Calculated properties

GGA-PBEsol run on GaB3As4 (P3m1) finished: D(EF) = 0.117 states/eV per atom, Hill-averaged shear modulus GH = 77.93 GPa, VRH-averaged elastic modulus E = 189.8 GPa, elastic constant C11 = 210.1 GPa, elastic constant C12 = 72.66 GPa, elastic constant C13 = 37.83 GPa
GGA-PBE run on SrPd₅ (P6/mmm, No. 191) (remark: doubtful) finished: D(EF) = 0.896 states/eV per atom
optB88-vdW run on C15 TiCo₂ (Fd-3m, No. 227), under uniaxial strain of -1.5% in the [001] direction finished: D(EF) = 1.427 states/eV per atom
GGA-PBEsol run on RuMoP (P-62m, No. 189), lattice fixed to that of ZrMoP finished: D(EF) = 1.163 states/eV per atom, near-EF spin polarization = -18.45 %, largest single-site spin moment (m_max) = 0.328 μB
GGA-PBEsol run on palladium monosilicide (F-43m, No. 216) finished: D(EF) = 0.437 states/eV per atom, average vF = 9.903 10⁵ m/s, relative total energy (Pnma phase taken as zero) = 602.7 meV atom⁻¹
GGA-PBE run on W2AlNi (Pmm2), at 8 GPa finished: D(EF) = 1.000 states/eV per atom, average vF = 2.533 10⁵ m/s
r²SCAN run on Ti₃NiSi₄ (Pm, No. 6), pressurized to 7.5 GPa finished: D(EF) = 0.436 states/eV per atom
AM05 run on Fe4GeSi3 (R3) finished: D(EF) = 0.893 states/eV per atom, near-EF spin polarization = 3.76 %, largest single-site spin moment (m_max) = 0.124 μB
r2SCAN+rVV10 run on titanium ditelluride (P6₃/mmc, No. 194), lattice fixed to that of MoTe₂ finished: D(EF) = 0.461 states/eV per atom
GGA-PBEsol run on SrCuNiAs₂ (I-4m2, No. 119), under uniaxial strain of +3% in the [100] direction finished: D(EF) = 0.340 states/eV per atom, energy relative to the unstrained structure = 5.918 meV atom⁻¹, applied uniaxial stress (σ > 0 for tension) = 3.687 GPa
GGA-PBE run on YHfC₂ (R-3m, No. 166) finished: D(EF) = 0.483 states/eV per atom, average vF = 5.971 10⁵ m/s
GGA-PBE run on Ta₂MoCd (Fm-3m, No. 225) finished: D(EF) = 0.260 states/eV per atom, average vF = 2.384 10⁵ m/s